Within r2SCAN, a (100) film of Pt5 Rh1 (slab thickness of about 10 Å) is found to have a calculated band gap of 0.0 eV. Cu substituting for Pd in delafossite PdCoO2 in R-3m (1 in 7) was studied in r2SCAN+rVV10, where its substitution energy equals 0.1 eV. Within HSE06, Cd7 Mg1 S1 Se7 in P3m1 is found to have a lattice constant a of 4.310 Å and a lattice constant c of 28.07 Å. Within HSE06, a neutral C-site vacancy (site 2 of 2) in CaCO3-IIIb (40-atom supercell, referenced to the pure elements) (remark: doubtful: it includes the strain energy of another functional's geometry) is found to have a formation energy of 6.7 eV. In3 Ni1 Rh2 Y3 in P-62m was studied in r2SCAN, where its volume equals 21 Å³/atom. Within r2SCAN, a (11-20)-oriented Ag3 In1 Mg2 surface in P-3m1 (9.4 Å thick) is found to have a mean distance to the nearest neighbour of 2.822 Å, a distance between the film's outermost nuclei of 7.614 Å and a shortest distance between two atoms of 2.774 Å. Within HSE06+D3, a sheet of Bi2 S3 Sb2 Te3 in P2/m (3L) is found to have a mean distance to the nearest neighbour of 2.760 Å, a height between the outermost atoms of 28.12 Å and a mean spacing of the layers of 10.22 Å. Within r2SCAN, a (001)-oriented Au1 Pd2 surface in C2/c (4.6 Å thick) is found to have a surface energy of 1.3 J/m2.